AsGaILi [R3m], (11-20) slab, thickness t = 10.4 Å | PBE+D3 | electron affinity: 3.98 eV
plumbous iodide [Cmce], sheet, 3L | HSE06@PBE | electron affinity: 3.61 eV
N3Nb2V [P-6m2], point defect Ta_{Nb} (site 1 of 2), Ta doping level: 25% | DFT-LDA | density of states within about 0.4 eV of the Fermi level: 0.203 states/eV per atom
monoclinic ClKO3, point defect Te_{Cl}, sublattice concentration 1/8 | r²SCAN | lattice constant a: 4.634 Å | lattice constant b: 5.673 Å | lattice constant c: 6.963 Å | mean distance from the doped site to its 3 nearest neighbours: 1.831 Å | change in volume per atom: 2.494 %
Al2N5Sc3 [Immm] | PET-OMat-S (machine-learned potential) | elastic Debye temperature: 913.1 K
In3Ti [Imm2] | SevenNet-0 (machine-learned potential) | highest zone-centre vibration of the computed cell: 167.8 cm⁻¹ | energy of mixing from Ti and In in the P63/mmc structure: -80.25 meV/atom
BiGeSbTe4 [C2/m], sheet, layer count 1 | r²SCAN+rVV10 (remark: doubtful: it includes the strain energy of another functional's geometry) | formation energy: -0.11 eV/atom
palladium [Fm-3m] | RPBE | density of states within about 0.2 eV of the Fermi level: 2.114 states/eV per atom | mean Fermi velocity: 2.928 10⁵ m/s